We ran r²SCAN on Sr3Sc(BO3)3 (R-3, no. 148) and found that its density is 4.13 g/cm³, its energy above competing phases is -22 meV/atom and its cohesive energy is 6.53 eV/atom.
We ran r2SCAN, against HSE06's band edges on Ti-site W in Ti9SnO20 (C2/m, no. 12) and found that its defect's donor level, below the conduction-band bottom is 0.60 eV and its defect's deepest level, from the nearer band edge is 0.62 eV.